At the HSEsol level, Co on the Ni site (site 4 of 4) in Pt$_2$Ni$_{12}$Si$_7$ (P-6, No. 174) (doped with 8.33% cobalt) (remark: doubtful: the cell isn't fully relaxed) shows an electronic DOS in a window of about ±0.4 eV centered on the Fermi energy of 0.235 states/eV per atom, a spin polarisation in the vicinity of the Fermi level of -5.28 %, a net magnetic moment of the simulation cell (spin only) of 1.527 Bohr magnetons and a largest single-site spin moment (m$_{max}$) of 1.771 Bohr magnetons.

According to HSE12s, a two-dimensional structure of PtSnMoS$_6$ (P312, No. 149) (layer count 3) has an electron affinity of 5.7 eV.

According to HSE06+D3, a two-dimensional structure of NbSe$_2$Br$_2$ (C2/m, No. 12) (layer count 2) has a calculated band gap of 2.0 eV.

According to DFT-PBEsol, the (101) facet of Ti$_5$Rh$_4$Pd (P4/mmm, No. 123) (slab thickness = 11.5 Å) has an electron work function of 4.0 eV.

At the DFT (LDA) level, the (10-11) facet of SrAg$_2$Te$_2$ (P-3m1, No. 164) (slab thickness = 7.1 Å) shows an E$_{vac}$ − E$_{VBM}$ of 4.5 eV.

According to DFT-PBEsol, the (001) facet of Ca$_3$Ni$_4$In$_4$ (I-43m, No. 217) (slab thickness = 11.5 Å) has a γ$_{surf}$ of 1.2 J m⁻².

According to DFT-PBEsol, the (100) facet of Pt$_2$Sn (I4/mmm, No. 139) (slab thickness = 7.8 Å) has an electron work function of 4.8 eV.

At the PET-OMat-S (machine-learned potential) level, Pt$_8$AgAu (P2/m, No. 10) shows a G$_{VRH}$ of 45.04 GPa, an E$_{VRH}$ of 126.2 GPa, a highest zone-center phonon frequency of the computed cell of 193.7 cm-1, a mixing energy relative to Pt$_4$Ag and Pt$_4$Au in the R-3m structure of -5.143 meV/atom, a Poisson's ratio (Hill) of 0.401 and a v$_L$ (polycrystal) of 3.751 km/s.

At the DFT-PBEsol level, CaFeRuSiP (Imm2, No. 44) shows a cell volume per atom of 15 A^3/atom.

According to DFT-r2SCAN, the (0001) facet of Co$_2$Pt$_3$Ni (P-3m1, No. 164) (slab thickness = 12.9 Å) has a calculated band gap of 0.0 eV.

According to DFT-r2SCAN, the (110) facet of IrCo$_2$Ni$_2$Al$_5$ (P4mm, No. 99) (slab thickness = 8.2 Å) has a γ$_{surf}$ of 2.0 J m⁻².

At the DFT-r2SCAN level, KNaTaNbO6 (Pmmm) shows an electron band mass of 0.42 mₑ.

According to r²SCAN+D3(BJ), ordered CuBr$_{0.5}$Cl$_{1.5}$ (Pm, No. 6) (remark: doubtful) has a magnetic moment of 0.3 Bohr magnetons per atom.

At the DFT-PBEsol level, the (010) facet of MgSnO$_2$ (Ama2, No. 40) (slab thickness = 9.3 Å) shows a γ$_{surf}$ of 0.9 J m⁻².

At the r²SCAN+SOC level, the (100) surface of YPt2Cu2 (I4/mmm) (3.7 Å film) shows an electron work function of 4.1 eV.

At the DFT-HSE06 level, monoclinic CaMnCl₄ (P2/m, #10) shows a largest single-site spin moment (m$_{max}$) of 4.583 Bohr magnetons.

According to rev-vdW-DF2, Ga on the Nb site in 2H-NbS$_2$ (substituted fraction x = 1/8) has an electronic DOS in a window of about ±0.4 eV centered on the Fermi energy of 0.652 states/eV per atom.

At the r²SCAN+rVV10 level, Bi on the Te site in NbMoSe$_2$Te$_2$ (P-6m2, No. 187) (substituted fraction x = 1/8) shows a cell length a of 3.488 Å, a lattice parameter c of 13.57 Å, an average bond length at the dopant site (3 nearest neighbors) of 2.901 Å and a change in cell volume per atom of -0.157 %.

According to DFT-PBEsol, the (010) facet of Pb$_4$SnS$_4$Se (Imm2, No. 44) (slab thickness = 11.8 Å) has an electron affinity of 3.4 eV.

At the DFT-r2SCAN level, Ag on the Pd site in La$_2$Pd$_2$O$_5$ (P4$_2$/m, No. 84) (substituted fraction x = 1/8) shows a substitution energy E$_{sub}$ of 1.2 eV.

According to DFT-HSE06, the IrCs₂Cl₄Br₂(100) surface (I4/mmm, No. 139) (7.4 Å film) (remark: doubtful: the cells may be in different spin or electronic states, so their differences needn't come from the stated change) has an E$_{vac}$ − E$_{VBM}$ of 7.0 eV.

At the DFT-PBEsol level, a neutral F interstitial in LiRuF6 (P312) (24-atom cell) shows a net magnetic moment of the simulation cell (spin only) of 8 Bohr magnetons and a largest single-site spin moment (m$_{max}$) of 2.053 Bohr magnetons.

At the r²SCAN+SOC level, the (110) surface of Zr4NS (I41md) (8.4 Å film) shows an electron work function of 3.1 eV.

At the HISS level, Se on the Cl site in K$_4$HClBr$_2$ (P2/m, No. 10) (substituted fraction x = 1/4) shows a calculated widest gap in the density of states around E$_F$ of 3.380 eV, a calculated highest occupied to lowest unoccupied eigenvalue gap of 1.735 eV and a net magnetic moment of the simulation cell (spin only) of 1 Bohr magnetons.

According to DFT-r2SCAN, the (10-11) facet of Ti$_2$Se$_3$ (R-3c, No. 167) (slab thickness = 7.8 Å) has an electron affinity of 4.6 eV.

According to DFT-PBEsol, Hf substituting for Ca in CaAg2 (Imma) (1 in 8) (remark: doubtful) has a substitution energy E$_{sub}$ of 1.8 eV.

At the MACE-MPA-0 (machine-learned potential) level, a neutral vacancy on the Ru sublattice (site 3 of 3) in Ru$_3$CuAl$_4$ (P4/mmm, No. 123) (32-atom supercell, elemental reference states) shows a defect formation enthalpy ΔH$_f$ of 1.2 eV.

At the r²SCAN+D4+SOC level, the (11-20) facet of Ba$_3$Au (R-3m, No. 166) (slab thickness = 13.8 Å) shows an electronic DOS in a window of about ±0.2 eV centered on the Fermi energy of 1.242 states/eV per atom.

According to DFT (LDA), the neutral P self-interstitial in In$_5$AlP$_6$ (C2, No. 5) (36-atom supercell, elemental reference states) (remark: doubtful: it includes the strain energy of another functional's geometry) has a defect formation enthalpy ΔH$_f$ of 2.7 eV.

According to HISS+SOC, the (110) surface of Zr4AgZn (P4/mmm) (6.9 Å film) has an electronic DOS in a window of about ±0.2 eV centered on the Fermi energy of 0.816 states/eV per atom.

At the HSE06+D3(BJ) level, a two-dimensional structure of MoReS$_3$Te (Pmn2$_1$, No. 31) (1-layer-thick film) (remark: doubtful) shows an electron work function of 4.7 eV.

According to DFT-HSE06, CsRb$_3$RhO$_4$ (Cm, No. 8) has an absorption edge at α = 10 μm⁻¹ of 2.745 eV, a reflectance at 589 nm of 12.47 %, a n at 589 nm of 2.092, an Im(ñ) at 589 nm of 0.000, a n at 193 nm of 2.133 and an Im(ñ) at 193 nm of 0.442.